Calculated properties

Li4AsH in I41/a by DFT-PBEsol => electron effective mass 0.30 electron masses